CePtSi2 (No. 63) / PBE (remark: doubtful) / density of states within about 0.2 eV of the Fermi energy 1.305 states/eV per atom
AgPt3Au2 (C2), (100) surface, 7.0 Å film / PBEsol / density of states within about 0.2 eV of the Fermi energy 0.839 states/eV per atom